We ran transition-state theory on rev-vdW-DF2//r²SCAN+rVV10 on the etch step (*Ge)(*Si)(*SiCl)SiCl + HCl(g) → (*Ge)(*Si)SiCl2 + *SiHCl (HCl breaking the Si-Si dimer bond; Ge in place of one of the site's Si neighbours) on (2×1)-reconstructed Si(100) carrying one Cl on every dimer atom (1.18 nm² cell) (remark: r2SCAN+rVV10 missed its lab check on barriers; a lower path may exist) and found that its log10 of the gas-surface reaction rate per open site in s⁻¹ at 1 Torr and 25 °C, gas phase as the initial state is -21.7, its log10 of the gas-surface reaction rate per open site in s⁻¹ at 1 Torr and 250 °C, gas phase as the initial state is -11.3, its log10 of the gas-surface reaction rate per open site in s⁻¹ at 1 Torr and 600 °C, gas phase as the initial state is -5.6 and its log10 of the unimolecular rate constant in s⁻¹ at 25 °C, adsorbed state to transition state is -15.3.
When an adlayer of atomic N on Ru(10-11) (0.93 nm² cell) is calculated with optB88-vdW//rev-vdW-DF2 (remark: the surface itself rearranges), the adsorbate formation energy averaged over the layer, 15.1 nm⁻², with the chemical potential set by N2(g) is 0.10 eV and the adsorbate formation energy averaged over the layer, 16.2 nm⁻², with the chemical potential set by N2(g) is 0.21 eV.
We ran PBE0-D3(BJ)/SMD//B3LYP-D4 with no outer waters on the aqueous complexation reaction [Fe(NH3)(H2O)5]3+ + NH3 = [Fe(NH3)2(H2O)4]3+ + H2O (remark: the same calculation in ωB97M-V/SMD missed its lab check; the method's mean absolute error on like measurements is 8.8 log units) and found that its log₁₀ K_bind (25 °C) is 6.5.
When the reaction HCOOH* → CHOH* + O* on Mo(110) precovered with 8.9 Cl per nm² (1.12 nm² cell) is calculated with rev-vdW-DF2 (remark: this method missed its lab check on clean surfaces' barriers; the layer rearranges into a higher form than its reference, and a lower one may exist), the E_a from the adsorbed reactant is 0.50 eV and the E_a of the reverse step, with the products adsorbed apart as the reference is 0.98 eV.
We ran ωB97X-D3(BJ) on the gas-phase ligand exchange Ru(CH3)Cp(CO)2 + SiH2Cl2 → RuCpCl(CO)2 + SiH2ClCH3 and found that its 298 K reaction entropy at 1 bar is 9.9 J/(mol K) and its zero-point energy correction to the reaction enthalpy is -1.7 kJ/mol.
When the band of the antisymmetric Mo-F stretch of F bonded to Mo (mixed with the torsion of NH2 bonded to Si; the lower in wavenumber of 2 such; one mode per cell) at the reacting site after the step N-MoF5* + NH3 → N-MoF4(NH2)* + HF (earlier: MoF6 binds at N-H and loses F as HF; one surface proton had also moved) on β-phase Si3N4 (0001) surface with areal densities of 6.0 NH2/nm² and 6.0 NH/nm² (1.5 nm² cell) is calculated with r²SCAN+rVV10 (remark: such values missed their lab check in r2SCAN+rVV10; the product may have lower forms; less sure, as it couples to atoms that were held), the harmonic frequency is 479 1/cm.
We ran RPBE ΔSCF on r²SCAN+rVV10 geometries on a Cl atom (in ClMo; bonded to Mo, and to 2 W of the surface) of the adsorbed product of the step MoCl3* → MoCl2* + Cl* (earlier: MoCl5 dissociates at its bond to Cl, then the fragment gives Cl to the face) on W(110) (clean surface) (coverage 0.88 per nm²) (remark: not checked against measurements; one Cl had left the Mo atom beforehand, which the equation doesn't show; the product may have lower forms) and found that its Cl 2p3/2 BE shift (after adding the work function of the surface without adsorbates, reference: Cl attached to H in HCl vapor) is -3.86 eV.
When orthorhombic NiBi3 [#62] (r2SCAN structure, axes b < a < c) is calculated with DFT (r2SCAN) (remark: without dispersion, so weakly bound layers or chains may lie too far apart), the G/A (ballistic) across (001) is 0.248 ×10¹⁵ S/m², the G/A (ballistic) across (100) is 0.223 ×10¹⁵ S/m², the G/A (ballistic) across (010) is 0.460 ×10¹⁵ S/m², the G/A (ballistic) across (110) is 0.432 ×10¹⁵ S/m², the G/A (ballistic) across (101) is 0.234 ×10¹⁵ S/m² and the G/A (ballistic) across (011) is 0.441 ×10¹⁵ S/m².
When the reaction CH3CH2CH2CH2* → CH3CH2CHCH2* + H* on Ir(211) is calculated with harmonic transition-state theory on r²SCAN+rVV10//rev-vdW-DF2 (remark: the same calculation in rev-vdW-DF2 missed its lab check on barriers), the log10 of the forward rate constant in s⁻¹ at 200 °C is 12.8, the log10 of the forward rate constant in s⁻¹ at 300 °C is 12.8, the log10 of the forward rate constant in s⁻¹ at 400 °C is 12.8 and the base-10 logarithm of the per-site reverse rate constant in s⁻¹ at 300 °C and unit coverages is 4.2.
We ran r²SCAN+rVV10 on one H2 molecule in amorphous SiOₓ with x = 1.75 (modelled as Si40O70) (at one cell's bottleneck, in a ring of 7 Si and 6 O atoms, centred 2.45 Å from the nearest atom of the undisturbed glass, closest contact H to O 2.58 Å, at the transition state) (remark: the glass is a bond-switching model) and found that its net Bader charge on the molecule is 0.01 e, its separation of the bonded atoms in the molecule is 0.740 Å, its greatest distance moved by any atom of the glass is 0.12 Å and its ΔE_strain of the amorphous host is 0.03 eV.
We ran HSE06 ΔSCF on r²SCAN geometries on a F_i center in diamond-cubic germanium (at the measured lattice, charge +1, atom: Ge with 1 F at 1.90 Å and 3 Ge at 2.42 to 2.43 Å, 1.9 Å from the defect) (remark: such values missed their lab check; one k-point can split like atoms by about 0.3 eV) and found that its Ge 2p core-level shift (CLS) referenced to the ideal bulk crystal is 1.02 eV.
We ran ωB97X-D3(BJ) on gaseous WCpH2⁺ (triplet, cation of: (cyclopentadienyl)dihydridotungsten) and found that its vibrational zero-point energy is 2.734 eV.
We ran HSE06+rVV10 on r²SCAN+rVV10 geometries on an isolated Li adatom on free-standing 1H-phase monolayer MoS2 with one S vacancy in the top surface, strained biaxially by +2% (tensile) (where it lands from above, in a periodic sheet of 80 atoms) and found that its highest occupied eigenvalue aligned to the electrostatic vacuum potential on the atom's side is -5.69 eV and its LUMO level, with the atom-side vacuum level as zero is -4.46 eV.
When gaseous WF6(NHMe2) (name: (dimethylamine)hexafluorotungsten) is calculated with ωB97M-V//ωB97X-D3(BJ), the W 5d character of the excess-electron orbital in the fragmented anion is 65 %, the F 2p character of the excess-electron orbital in the fragmented anion is 28 %, the contribution from outside the free atoms' occupied shells to the added electron's orbital in the fragmented anion is 7 % and the r.m.s. radius of the captured electron's orbital in the anion after dissociation is 1.4 Å.
When the 180° domain wall on (31-40) in wurtzite MgTe (an IDB* with a kink every 3½ cells, whose step moves those kinks) is calculated with HSE06 on r²SCAN+rVV10 geometries (remark: not checked against measurements), the domain wall energy is 70.6 mJ/m² and the DW migration barrier (whole wall, one step) is 39.8 mJ/m².
When the AlCl adsorbate on the Al/Rh-terminated RhAl(110) facet is calculated with detailed balance with unit sticking on r²SCAN+rVV10//rev-vdW-DF2 (remark: the same calculation in rev-vdW-DF2 missed its lab check on binding energies), the log10 of the rate constant for desorption in s⁻¹ at 200 °C is -21.3, the log10 of the rate constant for desorption in s⁻¹ at 300 °C is -14.8 and the log10 of the rate constant for desorption in s⁻¹ at 400 °C is -10.3.
When tetragonal vanadium trialuminide (112) [#139] (axes: 3.8 × 3.8 × 8.3 Å) is calculated with RPBE//rev-vdW-DF2 (remark: not checked against measurements), the workfunction is 4.3 eV.
When interstitial N in zinc-blende GaAs [F-43m] is calculated with DD-RSH-CAM (remark: a lower state may be missing; spin-orbit coupling matters here, and is left out; this method missed its lab check), the (+1/0) defect level above the top of the valence band is 0.17 eV, the (+1/0) defect level below the bottom of the conduction band is 1.41 eV, the (0/-1) defect level above the top of the valence band is 0.87 eV and the (0/-1) defect level below the bottom of the conduction band is 0.70 eV.
We ran scalar-relativistic r²SCAN on an isolated pair of neutral Mg and Mo atoms (lowest electronic state found, positive if the Mo end is positive) and found that its dipole moment with the atoms 1.8 Å apart is 0.99 D, its dipole moment with the atoms 2 Å apart is 0.81 D, its dipole moment with the atoms 2.2 Å apart is 0.51 D, its dipole moment with the atoms 2.4 Å apart is 0.45 D, its dipole moment with the atoms 2.6 Å apart is 0.37 D and its dipole moment with the atoms 2.8 Å apart is 0.28 D.
When the aqueous conversion of [Fe(NO3)2(H2O)4]⁺ (octahedral, sextet, ligand bound by 2 O) to [Fe(NO3)2(H2O)3]⁺ (pentagonal bipyramidal, sextet, ligand bound by 4 O) (balanced by liquid water; ligand, in any protonation state: nitrate) is calculated with r²SCAN-D4/SMD//B3LYP-D4 with no outer waters (remark: not checked against measurements), the ΔG° at 25 °C is -24.8 kJ/mol.
When cyclohexene adsorbed on bare Cu(111) (coverage 1.14 per nm², intact) is calculated with rev-vdW-DF2 (remark: the same calculation in r2SCAN+rVV10 missed its lab check), the adsorption energy, defined as E(adsorbate/surface) − E(surface) − E(free adsorbate) is -0.61 eV.
When a Mo_Al center in B3 aluminum arsenide (charge +1, 2 unpaired electrons, no free-carrier scattering, 1e20 defects/cm³) is calculated with r²SCAN + T-matrix and Boltzmann transport (remark: this method missed its lab check on dopants that give free carriers; the defect's scattering is probably a little low; leaves out scattering by the defect's spin or reorientation), the κ_ph at T = 200 K is 56.4 W/m·K, the κ_ph at T = 400 K is 32.7 W/m·K and the κ_ph at T = 600 K is 23.4 W/m·K.
When the reaction O-H* + IiPr → O* and (IiPr·H)* (IiPr = 1,3-diisopropylimidazol-2-ylidene) on methylated amorphous SiO2 with 2.8 Si-CH3/nm² and 1.4 OH/nm² (model of SiOCH) (1.45 nm² cell, gas at 10 Pa) is calculated with transition-state theory on r²SCAN+rVV10 (remark: this method missed its lab check on sticking probabilities; no saddle was found; one patch of a glass that a learned potential made; the slab may have a lower form), the log10 of the site-normalised forward rate (s⁻¹) at 250 °C, reverse step neglected is 4.3.
We ran DFT (r2SCAN) on Al self-diffusion along the Σ7 (321)[-111] symmetric tilt grain boundary in fcc Al (remark: this method missed its lab check) and found that its vacancy migration barrier along [-111] (Al vacancy) is 0.41 eV, its vacancy migration barrier along [1-45] (Al vacancy) is 0.41 eV, its Al self-interstitial E_m ∥ [-111] is 0.73 eV and its Al self-interstitial E_m ∥ [1-45] is 0.73 eV.